W2S5O in #139
functional: LDA
GH: 47.16 GPa
Hill-averaged Young's modulus: 126.4 GPa
largest normal-mode wavenumber at the simulation cell's Brillouin-zone center: 685.8 1/cm
isotropic Poisson ratio (VRH): 0.340

TiHfN2BrCl in #6
functional: SevenNet-0+D3(BJ) (machine-learned potential)
GH: 24.81 GPa
Hill-averaged Young's modulus: 61.82 GPa
largest normal-mode wavenumber at the simulation cell's Brillouin-zone center: 698.6 1/cm
ΔH_mix relative to HfTiN2Cl2 (P21/m) and HfTiN2Br2 (P21/m): 1.799 meV per atom
isotropic Poisson ratio (VRH): 0.246

Al6Ca2Sr2O13 in #42
functional: rigid-ion Morse (force field)
GH: 23.55 GPa
Hill-averaged Young's modulus: 64.84 GPa
largest normal-mode wavenumber at the simulation cell's Brillouin-zone center: 849.1 1/cm
ΔH_mix relative to Ca4Al6O13 (I-43m) and Sr4Al6O13 (I-43m): 3.294 meV per atom

Nb2HfC3 in #71
functional: PET-OMat-S (machine-learned potential)
GH: 168.6 GPa
Hill-averaged Young's modulus: 418.2 GPa
largest normal-mode wavenumber at the simulation cell's Brillouin-zone center: 617.1 1/cm
ΔH_mix relative to HfC (Fm-3m) and NbC (Fm-3m): -19.01 meV per atom
isotropic Poisson ratio (VRH): 0.240
polycrystalline P-wave velocity: 7.232 km/s

LiAg3H4F8 in R-3m
functional: PBEsol
GH: 5.90 GPa
Hill-averaged Young's modulus: 16.93 GPa
elastic constant C11: 47.72 GPa
elastic constant C12: 35.03 GPa
elastic constant C13: 39.67 GPa
elastic constant C33: 78.00 GPa

CdMgGe2P4 in #82
functional: MACE-MPA-0+D3(BJ) (machine-learned potential)
GH: 23.12 GPa
Hill-averaged Young's modulus: 63.27 GPa
largest normal-mode wavenumber at the simulation cell's Brillouin-zone center: 365.2 1/cm
isotropic Poisson ratio (VRH): 0.368
polycrystalline P-wave velocity: 5.372 km/s
speed of sound (shear waves, polycrystal): 2.454 km/s

CuYOTe in #156
functional: MACE-MPA-0 (machine-learned potential)
GH: 17.87 GPa
Hill-averaged Young's modulus: 48.87 GPa
elastic constant C11: 112.7 GPa
elastic constant C12: 67.77 GPa
elastic constant C13: 27.84 GPa
elastic constant C33: 93.74 GPa

Zn5MgO6 in #164
functional: PBE
GH: 65.91 GPa
Hill-averaged Young's modulus: 174.2 GPa
elastic constant C11: 269.9 GPa
elastic constant C12: 118.0 GPa